DFT results

ωB97M-V/SMD//B3LYP-D4 with no outer waters gives the uncharged aqueous species [Ru(C4H3O6)(OH)(H2O)2] (octahedral, triplet, ligand bound by 1 alcohol O and 2 carboxyl O, protonated at alcohol O; ligand, in any protonation state: L-tartrate) a Wiberg bond order from Ru to the ligand's alcohol O of 0.80, a minimum Wiberg bond order between Ru and a carboxyl O of the ligand of 0.40, a highest Ru–O(carboxyl) Wiberg bond order of 0.52, a Ru–hydroxido Wiberg BO of 0.81, a min. Ru–O(aqua) Wiberg bond order (WBO) of 0.27 and a maximum Ru–OH₂ Wiberg bond index of 0.30.